Calculated properties

At the rev-vdW-DF2 level, the RuH2(PF3)* ⟶ RuH(PF3)* + H* dissociation on the mixed Ru/Si-terminated (110) facet of RuSi (CsCl type) shows a length of the breaking Ru-H bond in the transition state of 2.10 Å, a ν‡ (magnitude of the imaginary frequency, fixed slab) of 60 cm-1, a net adsorbate charge at the transition state from Bader analysis of -0.95 e and a zero-point energy correction to the forward activation energy of -0.08 eV.
According to transition-state theory on r²SCAN+rVV10, the reaction [C4H9O3P]H* + MoF6 → [C4H9O3P]MoF5* + HF at a full inhibitor layer of butylphosphonic acid (bound by BuPO3H2 + OH* → PC4H10O3* + H2O; 5.4 per nm²) on a-Al2O3 with a surface OH coverage of 7.2 per nm² (surface cell area 1.11 nm², p = 10 Pa) (remark: not checked against measurements; one patch of a glass that a learned potential made; the reference layer relaxed to a lower form; the slab has a lower form; with estimated vibrations) has a log10 of net reaction events per site per second at 250 °C, disregarding competing reactions of -10.5, a log10 of net reaction events per site per second at 400 °C, disregarding competing reactions of -8.2 and a log10 of net reaction events per site per second at 550 °C, disregarding competing reactions of -6.8.
At the ωB97M-V/SMD//B3LYP-D4 level, the second intermediate in the aqueous cleavage of the Si-C bond of Si(OH)3-CH2SiH3 (a cluster model of SiC or SiCO) by HF (3 further explicit waters, etchant at 1 mol/L, dissociative path; at this point: with the bond broken and nothing in its place) shows an IAO partial charge of the central Si of 1.88 e and a charge of the departing C atom in the intrinsic atomic orbital basis of -0.89 e.
According to r²SCAN, Ti at the coincidence interface of Ru(0001) with N-terminated TiN(111) (one solute atom per 1.01 nm², matched at 16:13 surface cells, rotated by 13.9°, TiN strained by 0.3% and 0.3%) (remark: not checked against measurements; an idealized interface, with no sites tried inside the TiN) has an E_seg^FS, solute from a bulk substitutional site in Ru to the TiN fracture surface (negative = binding) of -2.76 eV.